First-principles data

DFT (PBEsol) predicts that the (10-10) surface plane of ScIrGa (P-62m) (6.1 Å thick film) has a density of states within about 0.2 eV of the Fermi level of 0.584 states/eV per atom.
r²SCAN+D3(BJ)-ATM gives Cu7IrAl8O16 (C2/m) (short dopant–dopant distance) (remark: doubtful: it includes the strain energy of another functional's geometry) an interaction energy of the pair (negative for attraction) of -1.490 eV.
r²SCAN+D3(BJ) gives an isolated sheet of Pd5BiSe2 (I4/mmm) (1L nanosheet) an energy of formation of -0.19 eV per atom.
DFT (r2SCAN) predicts that the (1 1 0) surface plane of Rh4Co5 (I4/mmm) (10.8 Å thick film) has a density of states within about 0.2 eV of the Fermi level of 0.958 states/eV per atom, a spin polarisation near the Fermi level of -50.86 % and a largest spin moment on one atom of 2.142 μB.
DFT (r2SCAN) gives a neutral Ni vacancy (VNi) (next to 4 Co, 6 Ni and 2 Pt) in Co2PtNi3 (Amm2) (36-atom simulation cell, with respect to the elemental phases) a defect formation energy of 1.25 eV.
hybrid DFT (HSE06) gives La8Ga2Si (P-1) a density of states within about 0.4 eV of the Fermi level of 0.803 states/eV per atom.
mBEEF predicts that a Br substitutional on S (BrS) (site 2 of 4) in Hf4S4SeTe3 (P3m1) (1/12 substitution) (remark: doubtful: it includes the strain energy of another functional's geometry) has a substitution energy of 0.50 eV.
DFT (r2SCAN) predicts that the (10-10) surface of Zr2NiZn3 (P63/mmc) (8.8 Å film) has a mean distance to the nearest neighbour of 2.658 Å, a distance between the film's outermost nuclei of 7.404 Å and a shortest distance between two atoms of 2.522 Å.
hybrid DFT (HSE06) gives the (1 1 0) surface plane of Ag4Al (I4/m) (4.5 Å thick film) a theoretical band gap of 0.00 eV.
DFT (LDA) predicts that the (0 0 1) surface plane of BaIn4Bi2 (P42/mnm) (8.0 Å thick film) (remark: doubtful: it includes the strain energy of another functional's geometry) has a surface energy of 0.43 J/m².
DFT (r2SCAN) predicts that a Pb substitutional on In (PbIn) (site 1 of 2) in Mg12AuIn3 (P4/mmm) (1/6 substitution) has a density of states within about 0.4 eV of the Fermi level of 0.392 states/eV per atom.
r²SCAN+SOC gives Rh5Al (P4/mmm) (remark: doubtful: it includes the strain energy of another functional's geometry) an energy of formation of -0.31 eV per atom.
DFT (r2SCAN) gives a Ba substitutional on Rb (BaRb) (site 2 of 2) in ordered Cs0.2Rb0.8I (R-3m) (1/12 substitution) a lattice constant a of 5.245 Å, a lattice constant c of 65.12 Å, a mean distance from the doped site to its 6 nearest neighbours of 3.585 Å and a change in volume per atom of -0.342 %.
MACE-MPA-0 (machine-learned potential) gives the (0 1 0) surface plane of ordered Ge0.5Si0.5O2 (Pc) (21.2 Å thick film) a surface energy of 1.36 J/m².
r²SCAN+D3(BJ) gives a Ga substitutional on Sn (GaSn) in SrIn2SnO6 (R3) (1/4 substitution) a net spin moment of the cell of 1 μB and a largest spin moment on one atom of 0.225 μB.
DFT (r2SCAN) gives a neutral Zn vacancy (VZn) in Pt6ZnSb (Fm-3m) (32-atom simulation cell, with respect to the elemental phases) (remark: doubtful) a defect formation energy of 1.94 eV.
DFT (PBEsol) gives a neutral C vacancy (VC) (site 2 of 3) in HfTa5C6 (P-3m1) (48-site supercell) a density of states within about 0.4 eV of the Fermi level of 0.303 states/eV per atom.
PET-OMAD-S (machine-learned potential) predicts that the (10-10) surface plane of HfZr2 (P6/mmm) (8.6 Å thick film) has a surface energy of 1.98 J/m².
PBEsol+DMFT predicts that a Cu substitutional on Si (CuSi) in orthorhombic silicon diselenide (1/12 substitution) has a largest lasting moment of a d shell in the paramagnet of 0.018 μB and a largest instantaneous moment of a d shell of 0.360 μB.
DFT (r2SCAN) predicts that the (1 0 0) surface plane of Ir8Cu (I4/mmm) (4.0 Å thick film) has a surface energy of 2.98 J/m².
DFT (r2SCAN) predicts that SrP2 (P21/c) has a volume of 24.5 Å³ per atom.
v2-sregTM gives the (0 0 1) surface plane of Mg4In4Sn (I4/mmm) (8.8 Å thick film) a work function of 3.95 eV.
r²SCAN+rVV10 gives a neutral Cu interstitial (Cu_i) in GaPO2S2 (P1) (36-atom simulation cell, with respect to the elemental phases) a defect formation energy of 2.23 eV.
hybrid DFT (HSE06) predicts that the (11-20) surface plane of AuCu2Sn3 (R-3) (7.3 Å thick film) has a density of states within about 0.2 eV of the Fermi level of 0.425 states/eV per atom.